## NbV3Ni8 (Immm), +1% biaxial strain in the (001) plane
DFT-PBEsol results
lowest zone-center optical phonon frequency (negative if imaginary): -78.41 cm^-1

## ScPdAg (#63)
DFT-HSE06 results
lowest zone-center optical phonon frequency (negative if imaginary): 63.73 cm^-1

## GaN (P42/mnm)
DFT-PBEsol results
lowest zone-center optical phonon frequency (negative if imaginary): 76.78 cm^-1
direction-averaged lattice contribution to the thermal conductivity at 300 K: 138.7 W/mK
lattice contribution to the thermal conductivity normal to the c axis at 300 K: 125.1 W/mK
lattice thermal conductivity in the c direction at 300 K: 165.7 W/mK
isotropic average of the lattice thermal conductivity tensor at 300 K in the absence of isotopic disorder: 149.3 W/mK
measured: GaN (P63mc): thermal conductivity = 2 W/(cm K) (single crystal, 1e+18 carriers per cm³, in the basal plane, 298 K, n-type, laser flash), thermal conductivity = 200 W/(m K) (along c); GaN (wurtzite, P63mc): thermal conductivity = 2.3 W/(cm K) (298 K)

## AlLa$_2$Y (#123), constrained to the MgLa$_2$Y lattice
HSEsol results
lowest zone-center optical phonon frequency (negative if imaginary): -34.67 cm^-1

## RbLiCu$_2$Br$_4$ (#23)
DFT-HSE06 results
lowest zone-center optical phonon frequency (negative if imaginary): 28.02 cm^-1

## Sn$_3$Pb$_2$Si$_3$ (#38), at 2 GPa
MACE-MPA-0 (machine-learned potential) results
lowest zone-center optical phonon frequency (negative if imaginary): 21.37 cm^-1

## Rb$_2$HgBi (#63)
DFT-HSE06 results
lowest zone-center optical phonon frequency (negative if imaginary): -51.95 cm^-1

## FeSi (#221), -1% (110) biaxial strain
DFT (LDA) results
lowest zone-center optical phonon frequency (negative if imaginary): 318.7 cm^-1

## Pt$_2$P$_3$N (#4), uniaxial [010] strain of -4.5%, laterally clamped
DFT-PBEsol results
lowest zone-center optical phonon frequency (negative if imaginary): 118.5 cm^-1

## Be3Zn2Se5 (R3m)
DFT-r2SCAN results
lowest zone-center optical phonon frequency (negative if imaginary): 45.70 cm^-1
average electronic part of the relative permittivity: 5.878
long-wavelength refractive index n$_∞$ averaged over polarisation directions: 2.424
Δn (n$_e$ − n$_o$): 0.017

## TiZr2S3Se3 (P3m1), on the lattice of HfZr2S3Se3
MACE-MPA-0+D3(BJ) (machine-learned potential) results
lowest zone-center optical phonon frequency (negative if imaginary): 18.25 cm^-1

## Ba$_2$MgInAu$_4$Zn$_4$ (#12)
DFT-r2SCAN results
lowest zone-center optical phonon frequency (negative if imaginary): 44.99 cm^-1

## TlHSe (#2)
rVV10 results
lowest zone-center optical phonon frequency (negative if imaginary): 23.75 cm^-1

## Ag$_2$HgGeS$_4$ (#121), -3% (001) biaxial strain
PET-OMAD-S (machine-learned potential) results
lowest zone-center optical phonon frequency (negative if imaginary): 29.02 cm^-1

## yuanjiangite (AuSn), [0001] axis strained uniaxially by +0.5%
DFT-HSE06 results
lowest zone-center optical phonon frequency (negative if imaginary): 52.58 cm^-1

## FeMn$_3$B$_2$ (#42)
PET-OMat-S (machine-learned potential) results
lowest zone-center optical phonon frequency (negative if imaginary): 202.6 cm^-1

## HfZrCo$_2$As$_2$ (#115), constrained to the HfZrIr$_2$As$_2$ lattice
DFT-PBEsol results
lowest zone-center optical phonon frequency (negative if imaginary): 99.16 cm^-1

## MoPt (#187)
DFT-HSE06 results
lowest zone-center optical phonon frequency (negative if imaginary): 152.9 cm^-1

## TaNbVN$_3$ (#8)
DFT-PBEsol results
lowest zone-center optical phonon frequency (negative if imaginary): 208.9 cm^-1

## SrTaIr$_2$Al (#119)
PET-MAD-S 1.6 (machine-learned potential) results
lowest zone-center optical phonon frequency (negative if imaginary): 122.8 cm^-1

## Zn2Ga3AlO8 (R-3m)
DFT-r2SCAN results
lowest zone-center optical phonon frequency (negative if imaginary): 134.0 cm^-1
average electronic part of the relative permittivity: 3.682
long-wavelength refractive index n$_∞$ averaged over polarisation directions: 1.919
Δn (n$_e$ − n$_o$): -0.021

## AgHgBiF$_6$ (#143)
DFT-PBEsol results
lowest zone-center optical phonon frequency (negative if imaginary): 26.03 cm^-1
average electronic part of the relative permittivity: 4.078
long-wavelength refractive index n$_∞$ averaged over polarisation directions: 2.019

## PtFe$_2$Ni (#166)
DFT-PBEsol results
lowest zone-center optical phonon frequency (negative if imaginary): 75.75 cm^-1

## Ba5Se4Te (Immm)
DFT-HSE06 results
lowest zone-center optical phonon frequency (negative if imaginary): 46.68 cm^-1

## In2Bi2Se5 (P-3m1)
SevenNet-0+D3(BJ) (machine-learned potential) results
lowest zone-center optical phonon frequency (negative if imaginary): 23.99 cm^-1

## CaCdAgIn (#216)
DFT-PBEsol results
lowest zone-center optical phonon frequency (negative if imaginary): 76.08 cm^-1

## Hf2PtSe3Te3 (Cm)
rVV10 results
lowest zone-center optical phonon frequency (negative if imaginary): 39.25 cm^-1

## MgV2I6 (C2/m)
r2SCAN+D3(BJ) results
lowest zone-center optical phonon frequency (negative if imaginary): 46.73 cm^-1

## C$_6$N$_4$ (#14), at 0.5 GPa
r2SCAN+D3(BJ) results
lowest zone-center optical phonon frequency (negative if imaginary): 45.99 cm^-1

## Cd$_2$Zn$_4$S$_3$Se$_3$ (#156), +1% (10$\bar{1}$0) biaxial strain
DFT-HSE06 results
lowest zone-center optical phonon frequency (negative if imaginary): 29.21 cm^-1

## Ag2ZnSiO4 (Pc), +1.5% biaxial strain in the (001) plane
DFT-PBEsol results
lowest zone-center optical phonon frequency (negative if imaginary): 40.49 cm^-1

## LiInS$_2$ (#140)
PET-OMAD-S (machine-learned potential) results
lowest zone-center optical phonon frequency (negative if imaginary): -153.8 cm^-1